The $\mathrm{Ti_{Si}}$-$\mathrm{O_{C}}$ complex in 4H-SiC (4H polytype, charge +2, on the C site with 4 Si at 1.88 to 1.90 Å and the Si site with 4 C at 1.88 to 1.89 Å) was studied in r²SCAN, where its average Bader charge of 3 Si atoms 2.4 Å from the defect center equals 2.76 e, its Bader atomic charge at a single C site (distance to defect centre: 2.5 Å) equals -2.46 e, its average Bader charge of 2 C atoms 2.6 Å from the defect center equals -2.44 e, its Bader atomic charge at a single C site (distance to defect centre: 2.9 Å) equals -2.71 e, its average Bader charge of 2 C atoms 3.1 Å from the defect center equals -2.72 e and its average Bader charge of 2 C atoms 3.2 Å from the defect center equals -2.73 e. A surface Si atom (bonded to 2 Si and 3 Ti, and to O of the adsorbate; level with the adsorbate-free surface's top heavy atom) beside intact adsorbed HCHO on bare C54-TiSi2(001) (coverage 0.64 per nm²) was studied in r2SCAN on r2SCAN+rVV10 geometries (remark: the thin slab distorts; the surface is metastable, as it has a lower form), where its Bader effective charge of silicon in the ground state equals 0.18 e and its Bader atomic charge q(Si) in the core-hole final state, hole charge counted equals -0.37 e. A surface Si atom (bonded to 4 O, and to N of the adsorbate; 1.4 Å below the adsorbate-free surface's top heavy atom) beside intact adsorbed Zr(NMe2)4 on amorphous SiO$_2$ after drying, with 1.4 free OH/nm² and exposed, strained Si centers (coverage 0.69 per nm²) was studied in r2SCAN on r2SCAN+rVV10 geometries (remark: one small patch, and a learned potential made the glass; the surface is metastable, as it has a lower form), where its Bader effective charge of silicon in the ground state equals 3.20 e and its Bader atomic charge q(Si) in the core-hole final state, hole charge counted equals 3.23 e. The $\mathrm{H_{i}}$-$\mathrm{V_{O}}$ complex in zircon (ZrSiO$_4$) (charge -1) was studied in r²SCAN (remark: the vacancy's electrons may be shared out unevenly), where its Bader atomic charge at a single Si site (distance to defect centre: 1.7 Å) equals 1.98 e, its Bader atomic charge at a single Zr site (distance to defect centre: 1.8 Å) equals 2.47 e, its Bader atomic charge at a single Zr site (distance to defect centre: 2.1 Å) equals 2.65 e, its Bader atomic charge at a single O site (distance to defect centre: 2.3 Å) equals -1.49 e, its Bader atomic charge at a single O site (distance to defect centre: 2.4 Å) equals -1.48 e and its Bader atomic charge at a single O site (distance to defect centre: 2.6 Å) equals -1.48 e. Within r2SCAN on r2SCAN+rVV10 geometries, a Si atom (in H8NSi3; bonded to 2 H and N, and to O of the surface) of reacted trisilylamine (split into H8NSi3 (on Cu and O) and H (on Cu)) on bare Cu$_2$O(111) surface (coverage 0.81 per nm²) (remark: another termination may be more stable; the surface is metastable, as it has a lower form; other products may be lower) is found to have a Bader effective charge of silicon in the ground state of 2.89 e, a Bader atomic charge q(Si) in the core-hole final state, hole charge counted of 2.44 e and a gain in QTAIM electron population of the adsorbate due to the core hole (exaggerates the charge transfer) of 0.36. A surface Si atom (bonded to 3 Co and Si, and to I and Ti of the adsorbate; level with the adsorbate-free surface's top heavy atom) beside intact adsorbed TiI4 on adsorbate-free CoSi$_2$(111) cut to expose an intact Si-Co-Si sandwich layer (coverage 0.91 per nm²) was studied in r2SCAN on r2SCAN+rVV10 geometries (remark: partly dissociated, with a bond stretched by over 18%; at best metastable, as a reacted form is lower), where its Bader effective charge of silicon in the ground state equals 0.55 e and its Bader atomic charge q(Si) in the core-hole final state, hole charge counted equals -0.32 e. Within r2SCAN on r2SCAN+rVV10 geometries, a Si atom (in SiH3; bonded to 3 H, and to As of the surface) of the adsorbed product of the step SiH3(NiPr2) → SiH3* + NiPr2* on bare InAs(110) (coverage 0.64 per nm²) (remark: the product may have lower forms) is found to have a Bader effective charge of silicon in the ground state of 2.31 e, a Bader atomic charge q(Si) in the core-hole final state, hole charge counted of 1.18 e and a gain in QTAIM electron population of the adsorbate due to the core hole (exaggerates the charge transfer) of 0.89. Within r²SCAN, the $\mathrm{Si_{Hf}}$-$\mathrm{N_{O}}$ complex in hafnon (HfSiO$_4$) (charge +1) is found to have a Bader atomic charge at a single Si site (distance to defect centre: 3.5 Å) of 3.18 e and a Bader atomic charge at a single Hf site (distance to defect centre: 5.6 Å) of 2.73 e. Within r²SCAN, the $\mathrm{C_{N}}$-$\mathrm{C_{N}}$ complex in sinoite (Si$_2$N$_2$O) (charge +2) is found to have a Bader atomic charge at a single Si site (distance to defect centre: 1.7 Å) of 2.96 e, a Bader atomic charge at a single Si site (distance to defect centre: 2.2 Å) of 3.07 e, a Bader atomic charge at a single Si site (distance to defect centre: 2.3 Å) of 3.07 e, a Bader atomic charge at a single Si site (distance to defect centre: 2.5 Å) of 3.06 e, a Bader atomic charge at a single N site (distance to defect centre: 2.6 Å) of -2.30 e and a Bader atomic charge at a single O site (distance to defect centre: 2.8 Å) of -1.62 e. A Si atom (bonded to 4 C) of intact adsorbed SiMe4 on adsorbate-free β-Si$_3$N$_4$(0001) (coverage 0.67 per nm²) was studied in r2SCAN on r2SCAN+rVV10 geometries (remark: the surface is metastable, as it has a lower form; at best metastable, as a reacted form is lower), where its Bader effective charge of silicon in the ground state equals 2.77 e, its Bader atomic charge q(Si) in the core-hole final state, hole charge counted equals 1.77 e and its gain in QTAIM electron population of the adsorbate due to the core hole (exaggerates the charge transfer) equals 0.17.